DFT results

* yttrium scandium nitride (YScN2) (space group P4/mmm), -1.5% uniaxial strain along [100]: GGA-PBE (remark: doubtful: the gap is so narrow that the bands may be crossed or inverted) theoretical Eg^dir 0.033 eV
* gallium phosphide (GaP) (space group P63/mmc): GGA-PBE theoretical Eg^dir 0.942 eV [observed: GaP (zincblende, F-43m): smallest direct gap 2.8 eV (Γ15v to Γ1c)]
* CdSiAs2 (space group I-42d), on the lattice of ZnSiAs2: HSE06@PBE theoretical Eg^dir 1.877 eV [observed: unstrained CdSiAs2 (I-42d): band gap 1.6 eV]
* SnSi2Ge3 (space group Imm2), -1% uniaxial strain along [001]: optB88-vdW theoretical Eg^dir 0.153 eV